Simulation summary

At the CCSD(T)//ωB97X-D3(BJ) level, the gas-phase dissociative electron attachment e⁻ + InH3(NHMe2) → InH2(NHMe2) + H⁻ (remark: not checked against measurements) shows an Eth (thermochemical, 0 K) of 2.47 eV.
According to ωB97M-V//ωB97X-D3(BJ), the gas-phase dissociative ionization e⁻ + MoCl3(PMe3)2 → MoCl3(PMe3)⁺ + PMe3 + 2 e⁻ (remark: not checked against measurements) has an Eth (thermochemical, 0 K) of 8.15 eV.
At the B2GP-PLYP-D3(BJ)//ωB97X-D3(BJ) level, H-atom loss on electron ionization of gaseous WHF3 (products: WF3⁺ + H + 2 e⁻) (remark: not checked against measurements; a ground state's spin is unsure) shows an Eth (thermochemical, 0 K) of 11.23 eV.
At the PBE0-D3(BJ)//ωB97X-D3(BJ) level, the gas-phase dissociative electron attachment e⁻ + GeCl3(OiPr) → GeCl3 + OiPr⁻ (remark: not checked against measurements) shows an Eth (thermochemical, 0 K) of 1.88 eV.
According to PBE0-D3(BJ)//ωB97X-D3(BJ), the gas-phase dissociative ionization e⁻ + ScH2(OH) → ScH2 + OH⁺ + 2 e⁻ (remark: not checked against measurements) has an Eth (thermochemical, 0 K) of 18.39 eV.
At the ωB97M-V//ωB97X-D3(BJ) level, Cl⁻ formation from gaseous YHCl2 by electron-induced ion-pair dissociation, leaving YHCl⁺ (remark: not checked against measurements) shows an Eth (thermochemical, 0 K) of 8.18 eV.
According to B2GP-PLYP-D3(BJ)//ωB97X-D3(BJ), the gas-phase dissociative electron attachment e⁻ + HfOBr → HfBr + O⁻ (remark: not checked against measurements; spin-contaminated) has an Eth (thermochemical, 0 K) of 6.35 eV.
At the CCSD(T)//ωB97X-D3(BJ) level, dissociative ionization of gaseous Al(SiH3)Cl by electron impact to give AlCl + SiH3⁺ + 2 e⁻ (remark: not checked against measurements) shows an Eth (thermochemical, 0 K) of 9.07 eV.
According to r2SCAN-D4//ωB97X-D3(BJ), the gas-phase dissociative ionization e⁻ + BMeI → BMe + I⁺ + 2 e⁻ (remark: not checked against measurements) has an Eth (thermochemical, 0 K) of 13.31 eV.
According to PBE0-D3(BJ)//ωB97X-D3(BJ), the gas-phase ion-pair formation e⁻ + InHEt → InH⁻ + C2H5⁺ + e⁻ (remark: not checked against measurements) has an Eth (thermochemical, 0 K) of 8.71 eV.
At the PBE0-D3(BJ)//ωB97X-D3(BJ) level, dissociative ionization of gaseous CH3F into CH3 + F⁺ + 2 e⁻ by electron impact shows an Eth (thermochemical, 0 K) of 22.04 eV.
According to CCSD(T)//ωB97X-D3(BJ), the gas-phase dissociative electron attachment e⁻ + SnH2(NCMe) → SnH(NCMe) + H⁻ (NCMe: acetonitrile) (remark: not checked against measurements) has an Eth (thermochemical, 0 K) of 1.99 eV.
At the CCSD(T)//ωB97X-D3(BJ) level, the gas-phase dissociative ionization e⁻ + Zr(OEt) → Zr⁺ + OEt + 2 e⁻ (remark: not checked against measurements; an atom's spin-orbit lowering may be too small; a structure keeps a stray imaginary mode) shows an Eth (thermochemical, 0 K) of 11.58 eV.
At the PBE0-D3(BJ)//ωB97X-D3(BJ) level, the gas-phase dissociative ionization e⁻ + TiF(NMe2) → TiF⁺ + NMe2 + 2 e⁻ (remark: not checked against measurements) shows an Eth (thermochemical, 0 K) of 10.42 eV.
At the CCSD(T)//ωB97X-D3(BJ) level, dissociative ionization of gaseous NiCl(OH) by electron impact to give NiCl + OH⁺ + 2 e⁻ (remark: not checked against measurements) shows an Eth (thermochemical, 0 K) of 16.86 eV.
According to r2SCAN-D4//ωB97X-D3(BJ), the gas-phase ion-pair formation e⁻ + YCl2(OiPr) → YCl(OiPr)⁺ + Cl⁻ + e⁻ (remark: not checked against measurements) has an Eth (thermochemical, 0 K) of 7.54 eV.